Calculated properties

* La6Fe9Al4As (I4/mcm): DFT-r2SCAN V/N 20.3 Å³/atom
* Rb2TeS4 (C2/m): r2SCANh V/N 29.9 Å³/atom
* CsLi2P (Pmmn): r2SCAN+rVV10 V/N 24.7 Å³/atom
* ScTi2W (P4/mmm), no spin: DFT-r2SCAN V/N 18.5 Å³/atom
* Li3NbS4 (P-43m): DFT-HSE06 V/N 28.1 Å³/atom
* ordered InAs0.25P0.75 (Amm2): r2SCANh V/N 26.2 Å³/atom
* BaAg2SiS4 (I222): DFT-r2SCAN V/N 23.2 Å³/atom
* CdAl4P4Se (Cm): r2SCANh V/N 21.7 Å³/atom